Computed values

DFT-PBEsol predicts that intermetallic Fe7Ni3 in C2/m has a magnetic moment of 1.76 μB per atom. Experimentally, Fe0.7Ni0.3 (alloy) has a saturation moment per atom of 2.272 μB (2 K, mean moment, mainly bcc with minor fcc before annealing).

HSEsol predicts that manganese gallium germanide (Mn6GaGe) in P4/mmm ((100) biaxial strain, ε = +2%) has a magnetic moment of 1.01 μB per atom.

DFT-r2SCAN predicts that intermetallic PtCo3Ni in R3m (uniaxial [010] strain of -1.5%) has a magnetic moment of 1.31 μB per atom.

HSE12s predicts that strontium ruthenium aluminum oxide (Sr2RuAlO6) in Fm-3m (remark: not the ground state) has a magnetic moment of 0.30 μB per atom.

DFT (LDA) gives intermetallic NiTi in P31m (under an applied pressure of 8 GPa) a magnetic moment of 0.00 μB per atom.

DFT-r2SCAN gives cobalt indium tin antimonide (Co4InSn2Sb) in I4/mmm (constrained to the Ag4InSn2Sb lattice) a magnetic moment of 0.79 μB per atom.

rev-vdW-DF2 gives Mn2GeBr6 in P-31c a magnetic moment of 1.11 μB per atom.

DFT-r2SCAN gives ordered FeCo2Si1.5Ge0.5 in Pmm2 a magnetic moment of 0.62 μB per atom.

DFT-PBEsol gives A-gadolinium oxide ((11-20) biaxial strain, ε = -1.6%) a magnetic moment of 2.80 μB per atom.

DFT-PBEsol gives yttrium cobalt nickel silicide (Y2CoNi4Si3) in P-4m2 (uniaxial [100] strain of +1%) a magnetic moment of 0.21 μB per atom.

SCAN0 predicts that RbCrSe2 in C2/c has a magnetic moment of 0.00 μB per atom.

rVV10 gives TaFeTe2 in P3m1 (spins 120° spiral) a magnetic moment of 0.00 μB per atom.

DFT-PBEsol gives intermetallic Co3Ni4 in I4/mmm (under an applied pressure of 4 GPa) a magnetic moment of 1.02 μB per atom.

DFT-r2SCAN predicts that magnesium vanadium oxide (MgV2O4) in I41/amd (under an applied pressure of 10 GPa) has a magnetic moment of 0.00 μB per atom.

DFT-PBEsol gives intermetallic Co2PtNi3 in R-3m a magnetic moment of 0.94 μB per atom.

DFT-HSE06 gives ordered SrCuCrTe0.5S2.5 in Pm (constrained to the Ba2Cu2Cr2TeS5 lattice) a magnetic moment of 0.50 μB per atom.

DFT (LDA) gives Mn2Co21B6 in Fm-3m (+1.5% biaxial strain in the (001) plane) a magnetic moment of 0.75 μB per atom.

MS-PBEl predicts that K2IrCl2Br4 in I4/mmm has a magnetic moment of 0.11 μB per atom.

DFT-PBEsol predicts that Fe7Pt in Cmmm (+2% biaxial strain in the (010) plane, other dimensions held) has a magnetic moment of 2.15 μB per atom.

LDA+SOC gives manganese iron silicide (MnFe2Si) in Fm-3m ((001) biaxial strain, ε = +1.5%) a magnetic moment of 0.75 μB per atom. In experiments on unstrained MnFe2Si (L2_1, Fm-3m), the saturation moment per atom is 0.44 μB.

rMS-RPBEl gives indium manganese vanadium fluoride (InMnVF6) in P312 a magnetic moment of 0.78 μB per atom.

DFT-PBEsol gives intermetallic Mn2CoAl in F-43m ((110) biaxial strain, ε = -0.75%) (remark: doubtful) a magnetic moment of 0.50 μB per atom. In the lab, unstrained Mn2CoAl (inverse Heusler, F-43m) shows a saturation moment per atom of 0.487 μB (arc-melted).

DFT-r2SCAN gives intermetallic PtCo3Al in Imm2 (constrained to the PtCu3Al lattice) a magnetic moment of 1.08 μB per atom.

DFT-HSE06 predicts that calcium iron fluoride (CaFeF5) in Immm has a magnetic moment of 0.00 μB per atom.